First-principles data

formula & space group & system & functional & result \\
\hline
Zn2Al3(001) surface & Immm & 7.1 Å thick layer & PBEsol & nearest-neighbor distance averaged over all atoms 2.736 Å; film thickness measured between the outermost atomic centers 5.454 Å; separation of the closest pair of atoms 2.727 Å \\
potassium tetrachloroferrate(III) & P21/c & - & r²SCAN & calculated largest energy gap near the Fermi level 2.065 eV; calculated highest occupied to lowest unoccupied eigenvalue gap 2.065 eV \\